{"compound": "Hf0.5Zr0.5O2 in the tetragonal P42/nmc phase with 12.5% tin substitution on the cation sublattice", "system": "no applied stress, one SQS realization with cell contents Hf14Zr14Sn4O64", "method": "r2SCAN+rVV10", "effective coordination number (ECN) of O": 3.1, "average length of bonds to O [angstrom]": 2.125}
{"compound": "HfO2 in the monoclinic P21/c phase with cation-site fractions of 12.5% Gd and 6.25% Ce and a compensating O-site vacancy fraction of 3.12%", "system": "no applied stress, one SQS realization with cell contents Hf26Gd4Ce2O62", "method": "r2SCAN+rVV10", "effective coordination number (ECN) of O": 3.3, "average length of bonds to O [angstrom]": 2.144}
{"compound": "Pbcn Hf0.5Zr0.5O2 doped with Mo on 12.5% of cation sites, charge-compensated by vacancies on 6.25% of cation sites", "system": "no applied stress, one SQS realization with cell contents Zr14Hf12Mo4O64", "method": "r2SCAN+rVV10", "effective coordination number (ECN) of O": 2.7, "average length of bonds to O [angstrom]": 2.052}
{"compound": "polar o-Hf0.5Zr0.5O2 with 6.25% of the cations replaced by Al and 1.56% of the O sites left vacant as compensation", "system": "(001) thin film under -2% biaxial strain, one quasirandom Hf15Zr15Al2O63 supercell", "method": "r2SCAN+rVV10", "effective coordination number (ECN) of O": 3.3, "average length of bonds to O [angstrom]": 2.102}
{"compound": "charge-compensated Lu-doped tetragonal Hf0.5Zr0.5O2 (P42/nmc) with Lu on 6.25% of cation sites and vacancies on 1.56% of O sites", "system": "Hf15Zr15Lu2O63 SQS supercell, one configuration, matched to the polar phase's (001) plane at -2% biaxial strain, own lowest-energy orientation", "method": "r2SCAN+rVV10", "effective coordination number (ECN) of O": 3.5, "average length of bonds to O [angstrom]": 2.148}
{"compound": "antipolar HfO2 (orthorhombic, Pbca, No. 61) with cation-site occupancies of 6.25% La and 6.25% Gd and a compensating O-site vacancy fraction of 3.12%", "system": "no applied stress, one SQS realization with cell contents Hf28La2Gd2O62", "method": "r2SCAN+rVV10", "effective coordination number (ECN) of O": 3.3, "average length of bonds to O [angstrom]": 2.140}
{"compound": "tetragonal (P42/nmc) ZrO2 with Zn on 3.12% of the cation sites and W on 3.12% of the cation sites", "system": "stress-free, one quasi-random Zr30ZnWO64 cell", "method": "r2SCAN+rVV10", "effective coordination number (ECN) of O": 3.1, "average length of bonds to O [angstrom]": 2.125}
{"compound": "Pca2₁ Hf0.5Zr0.5O2 with 6.25% Ti on the cation sites", "system": "(001) thin film under -2% biaxial strain, one quasirandom Hf15Zr15Ti2O64 supercell", "method": "r2SCAN+rVV10", "effective coordination number (ECN) of O": 3.4, "average length of bonds to O [angstrom]": 2.111}
{"compound": "tetragonal (P42/nmc) Hf0.5Zr0.5O2 with Yb on 18.8% of the cation sites and compensating vacancies on 4.69% of the O sites", "system": "stress-free, one quasi-random Hf13Zr13Yb6O61 cell", "method": "r2SCAN+rVV10", "remark": "nearer to cubic than to tetragonal", "effective coordination number (ECN) of O": 3.6, "average length of bonds to O [angstrom]": 2.170}
{"compound": "O-deficient, Ca-doped monoclinic Hf0.5Zr0.5O2 (P21/c), 3.12% of cation sites holding Ca and 1.56% of O sites empty for charge neutrality", "system": "Zr16Hf15CaO63 SQS supercell, one configuration, matched to the polar phase's (001) plane at +2% biaxial strain, own lowest-energy orientation", "method": "r2SCAN+rVV10", "effective coordination number (ECN) of O": 3.4, "average length of bonds to O [angstrom]": 2.134}
{"compound": "polar o-Hf0.5Zr0.5O2 with 18.8% of the cations replaced by Nd and 4.69% of the O sites left vacant as compensation", "system": "no applied stress, one SQS realization with cell contents Hf13Zr13Nd6O61", "method": "r2SCAN+rVV10", "remark": "the polar phase is strongly distorted", "effective coordination number (ECN) of O": 3.3, "average length of bonds to O [angstrom]": 2.160}
{"compound": "tetragonal (P42/nmc) ZrO2 with Al on 6.25% of the cation sites and W on 3.12% of the cation sites", "system": "stress-free, one quasi-random Zr29Al2WO64 cell", "method": "r2SCAN+rVV10", "remark": "the tetragonal cell is distorted, and is tetragonal only on average", "effective coordination number (ECN) of O": 3.0, "average length of bonds to O [angstrom]": 2.094}
{"compound": "tetragonal (P42/nmc) HfO2 with Ba on 6.25% of the cation sites and Mo on 6.25% of the cation sites", "system": "stress-free, one quasi-random Hf28Ba2Mo2O64 cell", "method": "r2SCAN+rVV10", "remark": "the tetragonal cell is distorted, and is tetragonal only on average", "effective coordination number (ECN) of O": 3.0, "average length of bonds to O [angstrom]": 2.104}
{"compound": "orthorhombic antipolar Hf0.5Zr0.5O2 (space group No. 61, Pbca) containing dysprosium on 12.5% of its cation sites and charge-balancing oxygen vacancies on 3.12% of its O sites", "system": "no applied stress, one SQS realization with cell contents Hf14Zr14Dy4O62", "method": "r2SCAN+rVV10", "effective coordination number (ECN) of O": 3.4, "average length of bonds to O [angstrom]": 2.145}
{"compound": "monoclinic (P21/c) Hf0.5Zr0.5O2 with Ge on 6.25% of the cation sites", "system": "clamped to the polar phase's (111) plane at 0% biaxial strain, in its own lowest orientation, one quasi-random Hf15Zr15Ge2O64 cell", "method": "r2SCAN+rVV10", "remark": "the monoclinic phase is strongly distorted", "effective coordination number (ECN) of O": 3.1, "average length of bonds to O [angstrom]": 2.103}
{"compound": "tetragonal (P42/nmc) HfO2 co-doped with 9.38 at.% La and 9.38 at.% P (cation basis)", "system": "no applied stress, one SQS realization with cell contents Hf26La3P3O64", "method": "r2SCAN+rVV10", "remark": "the tetragonal cell is distorted, and is tetragonal only on average", "effective coordination number (ECN) of O": 2.7, "average length of bonds to O [angstrom]": 2.014}
{"compound": "held-flat layered hexagonal Al0.83Sc0.17N with O on the anion sublattice (6.25% of sites) and compensating vacancies on the cation sublattice (2.08% of sites)", "system": "no applied stress, one SQS realization with cell contents Al39Sc8N45O3", "method": "r2SCAN+rVV10", "effective coordination number (ECN) of O": 3.4, "average length of bonds to O [angstrom]": 1.928}
{"compound": "antipolar o-Hf0.5Zr0.5O2 (Pbca) with Ge substituted at 9.38% of the cation sites", "system": "no applied stress, one SQS realization with cell contents Zr15Hf14Ge3O64", "method": "r2SCAN+rVV10", "effective coordination number (ECN) of O": 3.3, "average length of bonds to O [angstrom]": 2.108}
{"compound": "tetragonal (P42/nmc) ZrO2 co-doped with 12.5 at.% Al and 6.25 at.% W (cation basis)", "system": "no applied stress, one SQS realization with cell contents Zr26Al4W2O64", "method": "r2SCAN+rVV10", "remark": "the tetragonal cell is distorted, and is tetragonal only on average", "effective coordination number (ECN) of O": 2.9, "average length of bonds to O [angstrom]": 2.064}
{"compound": "P42/nmc ZrO2 containing 3.12 cation% La, 3.12 cation% Ga and compensating vacancies on 1.56% of O sites", "system": "no applied stress, one SQS realization with cell contents Zr30LaGaO63", "method": "r2SCAN+rVV10", "effective coordination number (ECN) of O": 3.3, "average length of bonds to O [angstrom]": 2.145}
{"compound": "charge-compensated Ga-doped tetragonal Hf0.5Zr0.5O2 (P42/nmc) with Ga on 6.25% of cation sites and vacancies on 1.56% of O sites", "system": "Hf15Zr15Ga2O63 SQS supercell, one configuration, matched to the polar phase's (111) plane at -3% biaxial strain, own lowest-energy orientation", "method": "r2SCAN+rVV10", "remark": "the tetragonal cell is distorted, and is tetragonal only on average", "effective coordination number (ECN) of O": 3.1, "average length of bonds to O [angstrom]": 2.111}
{"compound": "antipolar HfO2 (orthorhombic, Pbca, No. 61) with cation-site occupancies of 6.25% Y and 3.12% Ti and a compensating O-site vacancy fraction of 1.56%", "system": "no applied stress, one SQS realization with cell contents Hf29Y2TiO63", "method": "r2SCAN+rVV10", "effective coordination number (ECN) of O": 3.4, "average length of bonds to O [angstrom]": 2.126}
{"compound": "Si-doped m-Hf0.5Zr0.5O2 (P21/c), 6.25 cat% Si", "system": "Hf15Zr15Si2O64 SQS supercell, one configuration, matched to the polar phase's (001) plane at +3% biaxial strain, own lowest-energy orientation", "method": "r2SCAN+rVV10", "effective coordination number (ECN) of O": 3.0, "average length of bonds to O [angstrom]": 2.079}
{"compound": "charge-compensated Gd-doped tetragonal Hf0.5Zr0.5O2 (P42/nmc) with Gd on 6.25% of cation sites and vacancies on 1.56% of O sites", "system": "Hf15Zr15Gd2O63 SQS supercell, one configuration, matched to the polar phase's (001) plane at -1% biaxial strain, own lowest-energy orientation", "method": "r2SCAN+rVV10", "remark": "the tetragonal cell is distorted, and is tetragonal only on average", "effective coordination number (ECN) of O": 3.3, "average length of bonds to O [angstrom]": 2.148}